Calculated properties

Q: What does r2SCAN+U give for Ga1 Ir1 Mn1 O6 (C2/c)?
A: The Ir a-axis RMS displacement at 298 K is 0.052 angstrom, the rms vibrational amplitude of Ir in the b direction at 298 K is 0.047 angstrom, the root mean square atomic displacement (Ir, ∥ c, 298 K) is 0.061 angstrom, the O a-axis RMS displacement at 298 K is 0.071 angstrom, the rms vibrational amplitude of O in the b direction at 298 K is 0.068 angstrom and the root mean square atomic displacement (O, ∥ c, 298 K) is 0.078 angstrom.

Q: What does r2SCAN+rVV10 give for O13 Sc2 Te5 (P-1)?
A: The Sc a-axis RMS displacement at 298 K is 0.074 angstrom, the rms vibrational amplitude of Sc in the b direction at 298 K is 0.086 angstrom, the root mean square atomic displacement (Sc, ∥ c, 298 K) is 0.084 angstrom, the Te a-axis RMS displacement at 298 K is 0.080 angstrom, the rms vibrational amplitude of Te in the b direction at 298 K is 0.077 angstrom and the root mean square atomic displacement (Te, ∥ c, 298 K) is 0.079 angstrom.

Task: estimate the DFT (r2SCAN) result for CaAl2O4 (P21/m).
Answer: O a-axis RMS displacement at 298 K 0.060 angstrom, rms vibrational amplitude of O in the b direction at 298 K 0.066 angstrom and root mean square atomic displacement (O, ∥ c, 298 K) 0.063 angstrom

Task: estimate the r2SCAN+U result for Co1 O6 Ru1 Sr3 (C2/c).
Answer: Ru a-axis RMS displacement at 298 K 0.058 angstrom, rms vibrational amplitude of Ru in the b direction at 298 K 0.059 angstrom, root mean square atomic displacement (Ru, ∥ c, 298 K) 0.059 angstrom, O a-axis RMS displacement at 298 K 0.084 angstrom, rms vibrational amplitude of O in the b direction at 298 K 0.086 angstrom and root mean square atomic displacement (O, ∥ c, 298 K) 0.089 angstrom